Calculations on FeNiPt2 (space group P-1) with GGA-PBEsol yield a density of states within about 0.2 eV of the Fermi energy of 0.821 states/eV per atom, a spin polarisation of the electronic states near the Fermi level of -47.63 % and a maximum spin magnetic moment on a single atom of 3.042 μB.
Calculations on Rb3RhO4 (space group I4/mmm) with v2-sregTM yield a density of states within about 0.2 eV of the Fermi energy of 0.330 states/eV per atom, a spin polarisation of the electronic states near the Fermi level of 99.48 % and a maximum spin magnetic moment on a single atom of 0.912 μB.
Calculations on Ir3Te4 (space group R-3m) with r2SCAN+rVV10 yield a density of states within about 0.2 eV of the Fermi energy of 0.847 states/eV per atom.
Calculations on HfSe (space group P6_3/mmc) with HSE03 yield a density of states within about 0.2 eV of the Fermi energy of 0.211 states/eV per atom.
Calculations on Ni4BGe (space group P4/mmm) (cell parameters taken from Ni4BSi) with LDA yield a density of states within about 0.2 eV of the Fermi energy of 0.315 states/eV per atom.
Calculations on Sc2ZrTiCo4 (space group P4/mmm) (+3.6% equibiaxial strain in (100)) with r²SCAN (remark: doubtful) yield a density of states within about 0.2 eV of the Fermi energy of 0.405 states/eV per atom, a spin polarisation of the electronic states near the Fermi level of 60.33 %, a maximum spin magnetic moment on a single atom of 1.371 μB, a strain energy Es of 27.91 meV per atom and an average in-plane normal stress (+ tensile, − compressive) of 7.665 GPa.
With GGA-PBEsol, we obtain for Sc3S4 (space group C2/m) (-0.75% equibiaxial strain in (010)) a density of states within about 0.2 eV of the Fermi energy of 0.278 states/eV per atom, a strain energy Es of 1.192 meV per atom and an average in-plane normal stress (+ tensile, − compressive) of -1.188 GPa.
With r²SCAN, we obtain for Si2C3 (space group R3m) (under an applied pressure of 2 GPa) (remark: doubtful: the cell's symmetry or starting geometry may have kept it from a lower structure) a density of states within about 0.2 eV of the Fermi energy of 0.121 states/eV per atom.
Calculations on Ti2CoAl4 (space group Cm) with r2SCAN+rVV10 yield a density of states within about 0.2 eV of the Fermi energy of 0.661 states/eV per atom.
Calculations on AuZn2Sn (space group P4/mmm) with LDA yield a density of states within about 0.2 eV of the Fermi energy of 0.376 states/eV per atom, an avg. Fermi velocity vF of 11.53 10⁵ m/s, a single-crystal elastic constant C11 of 90.95 GPa, a single-crystal elastic constant C12 of 104.7 GPa, a single-crystal elastic constant C13 of 96.52 GPa and a single-crystal elastic constant C33 of 94.98 GPa.
Calculations on Nb5Sb (space group Cmmm) with r²SCAN yield a density of states within about 0.2 eV of the Fermi energy of 0.768 states/eV per atom.
Calculations on Ge4SSeTe2 (space group P-4m2) with LDA yield a density of states within about 0.2 eV of the Fermi energy of 0.330 states/eV per atom.
With r²SCAN, we obtain for Ti2IrAl5 (space group C2/m) a density of states within about 0.2 eV of the Fermi energy of 0.479 states/eV per atom, a G_VRH of 72.21 GPa, a Young's modulus (Voigt–Reuss–Hill average) of 184.8 GPa, a Voigt-Reuss-Hill Poisson ratio ν_VRH of 0.280, a longitudinal wave velocity of the polycrystalline aggregate of 6.417 km/s and a transverse acoustic velocity vT in polycrystalline form of 3.548 km/s.
With r²SCAN, we obtain for Ni5Si (space group P-62m) ([11-20] axis strained uniaxially by +1.5%) a density of states within about 0.2 eV of the Fermi energy of 1.206 states/eV per atom, a strain energy Es of 1.549 meV per atom and a uniaxial normal stress (compression negative) of 3.228 GPa.
Calculations on Ta4MoIr3 (space group I4/mmm) with r²SCAN yield a density of states within about 0.2 eV of the Fermi energy of 0.861 states/eV per atom.
Calculations on SnGe (space group Amm2) with rSCAN yield a density of states within about 0.2 eV of the Fermi energy of 0.363 states/eV per atom.